compound & case & functional & remark & ¹¹⁵In isotropic hyperfine coupling constant [MHz] & smallest-magnitude principal value of the ¹¹⁵In hyperfine tensor [MHz] & intermediate-magnitude principal value of the ¹¹⁵In hyperfine tensor [MHz] & ¹¹⁵In A-tensor principal value (largest by absolute value) [MHz] \\
\hline
amorphous form of InGaZnO$_4$ & In atom (neighbours O at 2.05, 2.08, 2.13, 2.15 and 2.20 Å; nearest metal Zn at 2.98 Å; 3.14 Å from the defect) at an O vacancy holding one H (charge 0; as H on metal; the missing O was bonded to 1 In, 1 Ga and 2 Zn; nearest metals Zn at 2.0 Å, Zn at 2.0 Å, Ga at 2.5 Å, In at 2.6 Å and Ga at 3.3 Å) & HSE06 on r²SCAN geometries & not checked against measurements; a learned potential made the glass; this method's Ga and In couplings were 30 to 70% too small in two measured radicals; the isotropic part lacks core polarization; this form is never the stable one in HSE06 & 40.3 & 36.8 & 37.1 & 47.0 \\
amorphous InZnO_x (In/Zn = 5/1) & In atom (neighbours O at 2.08, 2.09, 2.14, 2.20 and 2.23 Å; nearest metal Zn at 2.92 Å; 2.09 Å from the defect) at an O vacancy with one H 2.6 Å away (charge 0; as H on metal; the missing O was bonded to 3 In; the metals nearest to the vacant site are In at 2.0 Å, In at 2.1 Å, In at 2.3 Å, Zn at 3.3 Å and Zn at 3.3 Å) & HSE06 on r²SCAN geometries & not checked against measurements; a learned potential made the glass; it may ionize in a larger cell; this method's Ga and In couplings were 30 to 70% too small in two measured radicals; the isotropic part lacks core polarization; this form is never the stable one in HSE06 & 172 & 162 & 163 & 192 \\